Calculated properties

Formula & Case & Method & Remark & Result \\
\hline
a-HfO2 with a surface OH coverage of 6.7 per nm² & reaction C8H17S* + H2O → OctSH + OH* at a full inhibitor layer of 1-octanethiol (bound by OctSH + OH* → C8H17S* + H2O; 4.2 per nm²), 1.19 nm² cell, gas at 10 Pa & transition-state theory on r2SCAN+rVV10 & this method missed its lab check on layers' densities and losses; one patch of a glass that a learned potential made; the loss may only thin the layer & log₁₀ of the net reaction rate per surface site (s⁻¹) at 150 °C, side reactions ignored 1.2; log₁₀ of the net reaction rate per surface site (s⁻¹) at 250 °C, side reactions ignored 3.6; log₁₀ of the net reaction rate per surface site (s⁻¹) at 350 °C, side reactions ignored 3.2; log₁₀ of the net reaction rate per surface site (s⁻¹) at 450 °C, side reactions ignored 2.9 \\
alpha-cristobalite SiO2(101) with 4.9 surface hydroxyls per nm² present as single silanols & reaction O-H* + Hf(MeCp)2Me(OMe) → O-Hf(MeCp)2Me* + MeOH (Hf(MeCp)2Me(OMe) = methoxo(methyl)bis(methylcyclopentadienyl)hafnium), 1.63 nm² cell, gas at 10 Pa & transition-state theory on HSE06-D3(BJ)//r2SCAN+rVV10 & r2SCAN+rVV10 missed its lab check on sticking probabilities & log₁₀ of the net reaction rate per surface site (s⁻¹) at 150 °C, side reactions ignored 4.0; log₁₀ of the net reaction rate per surface site (s⁻¹) at 250 °C, side reactions ignored 2.9; log₁₀ of the net reaction rate per surface site (s⁻¹) at 350 °C, side reactions ignored 1.7; log₁₀ of the net reaction rate per surface site (s⁻¹) at 450 °C, side reactions ignored 0.8 \\
clean TiN (100) facet & reaction RuCpEt(CO)2 → Ru(C5H5)Et(CO)* + CO* (RuCpEt(CO)2 = dicarbonyl(cyclopentadienyl)(ethyl)ruthenium) at a full inhibitor layer of acetic acid (bound by AcOH → C2H3O2* + ½ H2; 5.6 per nm²), less one molecule per cell,, 1.78 nm² cell, gas at 10 Pa & transition-state theory on r2SCAN+rVV10 & not checked against measurements; the product can fall back, so it assumes a further step that takes 1 s; with estimated vibrations & log₁₀ of the net reaction rate per surface site (s⁻¹) at 150 °C, side reactions ignored -23.5; log₁₀ of the net reaction rate per surface site (s⁻¹) at 250 °C, side reactions ignored -22.0; log₁₀ of the net reaction rate per surface site (s⁻¹) at 350 °C, side reactions ignored -21.1 \\